Calculated properties

NiCuAl<sub>2</sub> in P4/mmm, no. 123, (110) slab, 8.3 Å thin film / DFT (LDA) / surface energy 1.75 J/m²
LuIn<sub>3</sub> in Pm-3m, no. 221, (111) slab, 5.2 Å thin film / DFT-r2SCAN (remark: doubtful: it includes the strain energy of another functional's geometry) / surface energy 0.79 J/m²
SrCaSi in Pnma, no. 62, (010) slab, 9.8 Å thin film / PET-OMat-S (machine-learned potential) / surface energy 0.63 J/m²
ScInO<sub>3</sub> in R-3, no. 148, (0001) slab, 19.4 Å thin film / DFT-PBEsol (remark: doubtful: it includes the strain energy of another functional's geometry) / surface energy 1.18 J/m²
LuN in Fm-3m, no. 225, (001) slab, 9.5 Å thin film / PET-MAD-S 1.6 (machine-learned potential) / surface energy 1.52 J/m²
beta-Sn<sub>3</sub>N<sub>4</sub> in P6<sub>3</sub>/m, no. 176, (0001) slab, 8.7 Å thin film / PET-MAD-S 1.6 (machine-learned potential) / surface energy 1.73 J/m²
CrB-type SrSi in Cmcm, no. 63, (001) slab, 12.1 Å thin film / SevenNet-0 (machine-learned potential) / surface energy 0.51 J/m²
Co3Fe2Ni in Pmm2, (110) surface, 6.0 Å film / DFT-PBEsol / surface energy 2.48 J/m²